Simulation summary

r2SCAN run on an As dangling bond (backed by one Al, one Ga and one In) near the interface of Al2O3 on As-terminated In0.5Ga0.5As(001), 0.8 Å into the In0.5Ga0.5As from interface 2, the lower As-terminated (001) face of In0.5Ga0.5As against Al2O3 (remark: one site in one model; the defect moves or rebonds away from this site; the same calculation in HSE06 failed its lab check on Si and SiC) finished: transition level above valence band of In0.5Ga0.5As (+1/-1) = 0.18 eV